Computed values

r2SCAN+rVV10 shifted to the HSE06 gap predicts that CoSeCl in P3m1 has a refractive index at 589 nm (E ⊥ c) of 3.18 and a refractive index along the c axis at 589 nm of 2.60.